Ru2VGa [Cmcm] by r²SCAN, from the Fermi surface -> average unscreened plasma frequency 1.11 eV